Simulation summary

SCAN gives In5P2As2Sb (I-4m2) (remark: doubtful: it includes the strain energy of another functional's geometry) an energy of formation of -0.3 eV per atom.
MS2 gives orthorhombic Ti-Ta-Nb-Ru compound TiTaNb2Ru4 (No. 38) (remark: doubtful: it includes the strain energy of another functional's geometry) an energy of formation of -0.4 eV per atom.
PET-OMat-S (machine-learned potential) predicts that trigonal AlBNP (No. 156) (remark: doubtful: it includes the strain energy of another functional's geometry) has an energy of formation of -0.4 eV per atom.
PET-MAD-S 1.6 (machine-learned potential) predicts that tetragonal tungsten germanide (WGe2) (No. 139) has an energy of formation of 0.1 eV per atom.